Computed values

1. CH₃OH* → CH₃O* + H* on the Al-terminated Al₃Ta(110) surface: rev-vdW-DF2 (remark: not checked against measurements) reaction energy at infinite separation of the adsorbed species -0.81 eV
2. amorphous InZnO_x (In/Zn = 1/3), In atom (bonded to 5 O at 2.09 to 2.15 Å), quenched, defect-free, sample ID 4: r2SCAN with semicore states (remark: such values missed their lab check, which had only other elements; a learned potential made the glass) quadrupole coupling constant C_Q of ¹¹⁵In 147 MHz
3. gaseous CH2FBr, name: bromofluoromethane: ωB97M-V//ωB97X-D3(BJ) (remark: not checked against measurements) adiabatic electron affinity (optimised anion fragmented but still loosely held together) 0.64 eV
4. gaseous Si(iBu)F3, name: trifluoro(isobutyl)silane: B2GP-PLYP-D3(BJ)//ωB97X-D3(BJ) (remark: the ion is at best metastable; a dipole-bound anion wouldn't show in this basis) electron affinity (adiabatic) -0.92 eV
5. gaseous AsMe, name: methylarsenic: ωB97M-V without VV10//ωB97X-D3(BJ) (remark: not checked against measurements) static isotropic electronic polarizability α_iso 6.93 Å3
6. Ta at Hf's lattice site in an m-HfO₂(001) stack between TaC(001) electrodes, 3.3 Å from the electrode's outer plane at interface 1, in the monoclinic HfO2, at a site bonded to 1 C + 5 O, 7.5×10¹³ per cm²: DFT (PBEsol) (remark: one site in one model; the defect moves or rebonds away from this site; includes another atom's leaving its site; includes a wider rearrangement of the stack; not checked against measurements) formation energy at the electrode's Fermi level (against bcc Ta and hcp Hf) 1.99 eV
7. Ge–Si bond oxidation in GeHF₂-SiH₃ (SiGe cluster model) by aqueous H₂O₂, 3 additional explicit water molecules, 1 M etchant, stepwise oxidation: ωB97M-V/C-PCM//B3LYP-D4 (remark: this method missed its lab check; ωB97M-V's barriers for Ge and SiGe are far above those from measured etch rates) ΔG‡ at 25 °C (maximum rise in G from the reactants or any prior minimum) 83.7 kJ mol⁻¹, lg(k/s⁻¹) per bond from Eyring theory at 25 °C and c(etchant) = 1 mol/L -1.9
8. a shorted capacitor of polar (Pca21) Hf0.5Zr0.5O2 (001) between W(110) electrodes, 8 cation planes thick, ordered alloy, bcc W strained to fit the film, abrupt single-domain model, polarization counted from cubic fluorite, with 1/2 H added for each outermost cation at its top interface, polarized toward the top interface, at the interface that the polarization points away from: r2SCAN+rVV10 (remark: not checked against measurements) interlayer spacing between the last cation layer of the film and the first electrode layer 2.80 Å, first-layer buckling of the electrode 0.23 Å, net charge of the nearer electrode half by Bader partitioning, normalised to interface area 3.21 e/nm², avg. Bader charge, outermost film O -1.25 e, largest outward offset of the film's O from its terminal cation layer 1.49 Å
9. α-cristobalite SiO₂(101) surface with 4.9 NH₂/nm², gain peak (mostly the antisymmetric N-H stretch of hydrogen-bonded NH2 bonded to Si) in the infrared difference spectrum (after less before, reacting groups only, field normal to the surface, 20 cm-1 line width) of the step N-H* + Hf(NEtMe)4 → N-Hf(NEtMe)3* + HNEtMe, 1.6 nm² supercell: r2SCAN+rVV10 (remark: such values missed their lab check in r2SCAN+rVV10; one of several forms of this termination; the product may have lower forms) harmonic frequency 3522 cm⁻¹
10. AlN (space group P63mc), basal 30° Shockley partial, Burgers vector 1/3⟨1-100⟩, line along ⟨11-20⟩, glide plane (0001), core structure: shuffle set, without the glide set's core column, dipole array with cores 14 Å apart: DFT (r2SCAN) (remark: not checked against measurements) θ_min at the N core 97 deg, upper limit of the bond-angle range at the N core 124 deg, min. ΔV_Voronoi/V_bulk, N core -2.5 %, most positive relative deviation of an atom's Voronoi cell volume from its bulk value at the N core 38.5 %
11. amorphous Al₂O₃ with 7.2 OH/nm², reaction O-H* + MoO2Br2 → O-MoO2Br* + HBr at a full inhibitor layer of acetic acid (bound by AcOH + OH* → C2H3O2* + H2O; 5.4 per nm²), A = 1.11 nm², P = 10 Pa: transition-state theory on rev-vdW-DF2//r2SCAN+rVV10 (remark: not checked against measurements; one patch of a glass that a learned potential made; the reference layer relaxed to a lower form; the slab has a lower form; with estimated vibrations) Arrhenius activation energy at 400 °C, relative to the adsorbed state 1.79 eV, log10 of the rate constant from the adsorbed state in s⁻¹ at 400 °C -0.2, log10 of the reactive sticking probability at 400 °C -12.5
12. NO adsorbate on Al-terminated γ-TiAl (110): detailed balance with unit sticking on rev-vdW-DF2 (remark: this method missed its lab check on binding energies) log10 of the desorption rate constant in s⁻¹ at 200 °C -23.5, log10 of the desorption rate constant in s⁻¹ at 300 °C -16.4, log10 of the desorption rate constant in s⁻¹ at 400 °C -11.5